First-principles data

Ag2 Cl8 Cr1 Cs1 (space group P-1, No. 2) by r²SCAN+U+rVV10 → energy above the ground-state hull 58 meV per atom, volumetric mass density 3.55 g/cm³